Calculated properties

Task: estimate the HSE06 hybrid DFT result for YTi2S in R3m.
Answer: atomic volume 20 Å³/atom

Q: What does r2SCAN meta-GGA give for AuPd2V in P4/mmm (under uniaxial strain of -0.75% in the [100] direction)?
A: The atomic volume is 15 Å³/atom.

Task: estimate the MACE-MPA-0 (machine-learned potential) result for PtRhVTi in Pmmm.
Answer: atomic volume 15 Å³/atom

Q: What does DFT (PBEsol) give for RbLiZnF6 in P312?
A: The atomic volume is 15 Å³/atom.

Q: What does DFT (PBEsol) give for CuYGe in P63mc?
A: The atomic volume is 18 Å³/atom.

Task: estimate the PET-MAD-S 1.6 (machine-learned potential) result for K3CsFr2Br6 in C2/m.
Answer: atomic volume 43 Å³/atom

Q: What does MACE-MPA-0 (machine-learned potential) give for Mg5S2Te3 in I-4m2?
A: The atomic volume is 30 Å³/atom.

Task: estimate the PET-MAD-S 1.6 (machine-learned potential) result for WInO4 in Cmmm (+2% biaxial strain in the (001) plane).
Answer: atomic volume 12 Å³/atom